First-principles data

With SevenNet-l3i5 (machine-learned potential), we obtain for the (100) facet of stannite-type HgCu₂GeTe₄ (9.2 Å film) a γ_surf of 0.34 J/m^2.
Calculations on the (001) facet of rock salt gallium telluride (11.6 Å film) with PET-MAD-S 1.6 (machine-learned potential) yield a γ_surf of 0.19 J/m^2.
With HSE06 hybrid DFT, we obtain for the (100) facet of Cd₅S₂Se₃ [C2, #5] (4.7 Å film) a γ_surf of 0.55 J/m^2.
Calculations on the (110) surface of Mg2La3In [P4/mmm] (8.3 Å film) with HISS (remark: doubtful: it includes the strain energy of another functional's geometry) yield a γ_surf of 0.83 J/m^2.
Calculations on the (110) surface of CrTaC2 [P4/mmm] (6.5 Å film) with r2SCAN meta-GGA (remark: doubtful: it includes the strain energy of another functional's geometry) yield a γ_surf of 1.85 J/m^2.
Calculations on the (110) facet of AgBa₅ [P4/mmm, #123] (8.8 Å film) with HSE06 hybrid DFT (remark: doubtful: it includes the strain energy of another functional's geometry) yield a γ_surf of 0.30 J/m^2.
With HSE06 hybrid DFT, we obtain for the (100) facet of Zn₂CdSeTe₂ [I-4m2, #119] (4.3 Å film) a γ_surf of 0.20 J/m^2.
Calculations on the (11-20) facet of LiNaO₂ [P6₃/mmc, #194] (6.6 Å film) with SevenNet-0 (machine-learned potential) yield a γ_surf of 0.54 J/m^2.
Calculations on the (100) surface of Ge2C [I-4m2] (7.0 Å film) with r2SCAN meta-GGA yield a γ_surf of 1.34 J/m^2.
Calculations on the (10-10) facet of Al₃TiHf₂ [P6₃/mmc, #194] (4.6 Å film) with DFT (PBEsol) yield a γ_surf of 1.78 J/m^2.
Calculations on the (11-20) facet of iridium monoboride [P-6m2, #187] (7.5 Å film) with r2SCAN+SOC yield a γ_surf of 2.32 J/m^2.
Calculations on the (001) facet of Ni₄HfP₂ [P4₂/mnm, #136] (5.3 Å film) with r2SCAN+rVV10 yield a γ_surf of 2.45 J/m^2.
With DFT (PBEsol), we obtain for the (100) facet of FeYSi [P4/nmm, #129] (10.0 Å film) a γ_surf of 1.92 J/m^2.
With MACE-MPA-0 (machine-learned potential), we obtain for the (11-20) surface of KGdS2 [R-3m] (4.0 Å film) a γ_surf of 0.56 J/m^2.
Calculations on the (001) facet of MnCaF₆ [Fm-3m, #225] (12.1 Å film) with PET-OMat-S (machine-learned potential) yield a γ_surf of 0.28 J/m^2.
With r2SCAN meta-GGA, we obtain for the (110) facet of InAu₂Mg₃ [Pmc2₁, #26] (11.9 Å film) a γ_surf of 1.04 J/m^2.
Calculations on the (100) surface of Mg5Zn4 [I4/mmm] (8.7 Å film) with HSEsol (remark: doubtful: it includes the strain energy of another functional's geometry) yield a γ_surf of 0.83 J/m^2.
Calculations on the (110) facet of CuAu [Pm-3m, #221] (4.3 Å film) with WC (remark: doubtful: it includes the strain energy of another functional's geometry) yield a γ_surf of 1.27 J/m^2.
With DFT (PBEsol), we obtain for the (10-10) surface of TaNbN2 [P-62m] (5.9 Å film) a γ_surf of 3.27 J/m^2.
Calculations on the (001) surface of Sr4CaO5 [I4/m] (5.1 Å film) with r2SCAN meta-GGA yield a γ_surf of 0.60 J/m^2.
With r2SCAN meta-GGA, we obtain for the (11-20) facet of Al₃InPAs₃ [R3m, #160] (4.1 Å film) a γ_surf of 0.65 J/m^2.
With HSE06 hybrid DFT, we obtain for the (111) surface of L12 ZrAl3 [Pm-3m] (9.4 Å film) (remark: doubtful: it includes the strain energy of another functional's geometry) a γ_surf of 1.07 J/m^2.
Calculations on the (110) surface of Zn2CdO3 [Cmc21] (10.1 Å film) with SevenNet-l3i5 (machine-learned potential) yield a γ_surf of 0.80 J/m^2.
With DFT (PBEsol), we obtain for the (110) surface of In2GaTe3 [I4/mmm] (9.1 Å film) a γ_surf of 0.26 J/m^2.
With PET-OMAD-S (machine-learned potential), we obtain for the (001) facet of GaIn₂Sb₃ [C2/m, #12] (16.8 Å film) a γ_surf of 0.25 J/m^2.
With DFT-LDA, we obtain for the (11-20) facet of PtSeTe [P3m1, #156] (7.9 Å film) (remark: doubtful: it includes the strain energy of another functional's geometry) a γ_surf of 1.20 J/m^2.
With r2SCAN-L, we obtain for the (110) surface of MoIr [P4/mmm] (9.7 Å film) (remark: doubtful: it includes the strain energy of another functional's geometry) a γ_surf of 3.11 J/m^2.
With LAK, we obtain for the (010) facet of Al₂BAs₃ [Imm2, #44] (17.1 Å film) (remark: doubtful: it includes the strain energy of another functional's geometry) a γ_surf of 1.12 J/m^2.
With HSE06 hybrid DFT, we obtain for the (101) facet of Zr₄GeSi [P4/mcc, #124] (6.2 Å film) (remark: doubtful: it includes the strain energy of another functional's geometry) a γ_surf of 2.09 J/m^2.
With DFT (PBEsol), we obtain for the (110) facet of Al₅Rh₄Ru [P4/mmm, #123] (8.4 Å film) a γ_surf of 2.31 J/m^2.
With DFT (PBEsol), we obtain for the (001) facet of In₆AuPd₅ [P2/m, #10] (20.9 Å film) a γ_surf of 0.88 J/m^2.
Calculations on the (001) facet of NiEuSi₂ [Cmcm, #63] (4.0 Å film) with CHGNet 0.3.0 (machine-learned potential) (remark: not the ground state) yield a γ_surf of 0.83 J/m^2.